First-principles data

Calculations on PtPd3Te4Se4 (space group Cm) with LDA (remark: doubtful: it includes the strain energy of another functional's geometry) yield a ΔE_mix vs. C2/m PtPd3Te8 and C2/m PtPd3Se8 of -2.396 meV/atom.